Calculated properties

r²SCAN+rVV10 predicts that one H2 molecule in amorphous TiO2 (at one cell's bottleneck, in a ring of 5 Ti and 5 O atoms, centred 1.11 Å from the nearest atom of the undisturbed glass, closest contact H to O 1.98 Å) (remark: not checked against measurements; a learned potential made the glass; for the intact gas, which may also react with the glass) has a barrier to permeation (highest point of the easiest path through the glass, relative to the free gas) of 1.44 eV, a barrier to diffusion (highest point of the easiest path through the glass, relative to the lowest site) of 1.27 eV and a zero-point correction to the barrier to permeation of 0.17 eV.

rev-vdW-DF2 on r²SCAN+rVV10 geometries gives one Ne atom in PSG with a cation fraction P/(P + Si) of 1/9 (model Si32P4O74) (in the ring of 9 Si, 1 P and 10 O forming one cell's limiting constriction, whose centre lies 2.15 Å from the nearest atom of the undistorted network, shortest contact 2.46 Å for Ne···O) (remark: not checked against measurements; the glass is a bond-switching model) a barrier to permeation (highest point of the easiest path through the glass, relative to the free gas) of 0.45 eV and a barrier to diffusion (highest point of the easiest path through the glass, relative to the lowest site) of 0.53 eV.